Simulation summary

compound; functional; remark; result
Cu2CdSnTe4 (101)/NbO2 (100); r2SCAN+rVV10; -; "work of separation 0.845 J/m²; shortest distance across 2.10 Å; interface dipole 0.637 eV"
LuS (100)/MoSi2 (110); r2SCAN+rVV10; -; "work of separation 2.13 J/m²; shortest distance across 2.67 Å; contact potential -1.81 eV"
Ti2GaN (0001)/Cu3Au (100), lattice match 3; r2SCAN+rVV10; -; "work of separation 4.50 J/m²; shortest distance across 2.51 Å; contact potential 0.318 eV"
ZrSe2 (0001)/TiO2 (110) (P42/mnm); r2SCAN+rVV10; -; "work of separation 0.275 J/m²; shortest distance across 3.04 Å; interface dipole 0.124 eV"
cubic La (111)/MgAu (110); r2SCAN+rVV10; -; "work of separation 2.12 J/m²; shortest distance across 3.08 Å; contact potential -0.785 eV"
PbTe (111)/GaAs (111)A, lattice match 3; r2SCAN+rVV10; -; "work of separation 0.649 J/m²; shortest distance across 2.71 Å; interface dipole -0.364 eV"
Ti(0001) on MgO(001) (rock salt structure); r2SCAN+rVV10; this method failed a lab check: a work of adhesion's change between two substrates; "work of separation 1.31 J/m²; work of adhesion (at most twice the metal's surface energy) 1.31 J/m²; contact angle 117 degrees"
Ru (0001) coating on TaC (110) (rock salt type); r2SCAN+rVV10; -; "work of separation 5.15 J/m²; work of adhesion (at most twice the metal's surface energy) 5.15 J/m²; contact angle 53.9 degrees; spacing 2.04 Å"
AgInSe2 (101)/CaPdF6 (01-12); r2SCAN+rVV10; -; "work of separation 0.574 J/m²; shortest distance across 2.08 Å; interface dipole -0.970 eV"
AgScSe2 (10-14)/SrNb6O16 (010); r2SCAN+rVV10; -; "work of separation 0.946 J/m²; shortest distance across 1.99 Å; interface dipole -0.243 eV"
Sn (100)/tetragonal YSi2 (001), lattice match 3; r2SCAN+rVV10; -; "work of separation 1.14 J/m²; shortest distance across 2.72 Å; contact potential -0.329 eV"
In (101)/Ti3AlN (111); r2SCAN+rVV10; -; "work of separation 2.42 J/m²; shortest distance across 2.66 Å; contact potential -0.671 eV"
PrCuS2 (001)/BAs (110); r2SCAN+rVV10; -; "work of separation 0.958 J/m²; shortest distance across 1.90 Å; interface dipole -0.154 eV"
Al (100)/LaRh (010); r2SCAN+rVV10; -; "work of separation 2.59 J/m²; shortest distance across 2.51 Å; contact potential 1.48 eV"
LaRu2 (110)/La2Zr2O7 (110); r2SCAN+rVV10; this method failed a lab check: work of separation; work of separation 1.34 J/m²
GaSb (110)/AuBr (001); r2SCAN+rVV10; -; "work of separation 0.203 J/m²; shortest distance across 3.64 Å; interface dipole 0.129 eV"